First-principles data

Within DFT-r2SCAN, AgCu3MgSn (space group R3m, rhombohedral) is found to have a lowest zone-centre optic mode frequency (negative when imaginary) of 30.04 1/cm. Within DFT-PBEsol, N2NbY (space group P6_3/mmc, hexagonal) ((0001) in-plane biaxial strain of +3%) is found to have a lowest zone-centre optic mode frequency (negative when imaginary) of 111.8 1/cm. Within DFT-HSE06, CuHfRh2 (space group P4/mmm, tetragonal) is found to have a lowest zone-centre optic mode frequency (negative when imaginary) of 119.4 1/cm. hexagonal InFeO3 (space group P63/mmc) (at 12 GPa) was studied in DFT-PBEsol (remark: not the ground state; doubtful), where its lowest zone-centre optic mode frequency (negative when imaginary) equals 82.86 1/cm. Within HSEsol, Mo4Nb3Ti (space group P4/mmm, tetragonal) is found to have a lowest zone-centre optic mode frequency (negative when imaginary) of 41.82 1/cm. Within PET-OMat-S (machine-learned potential), AsBa2LuO6 (space group Fm-3m, cubic) is found to have a lowest zone-centre optic mode frequency (negative when imaginary) of 121.0 1/cm, a κl,avg (300 K) of 6.381 W/(m K) and a directionally averaged lattice thermal conductivity at 300 K without isotope scattering of 6.398 W/(m K). ordered In0.4Al0.6P0.4Sb0.6 (space group R3m, rhombohedral) was studied in DFT-PBEsol, where its lowest zone-centre optic mode frequency (negative when imaginary) equals 30.40 1/cm. IrTa2Ti3 (space group R-3m, rhombohedral) was studied in DFT-PBEsol, where its lowest zone-centre optic mode frequency (negative when imaginary) equals 90.73 1/cm.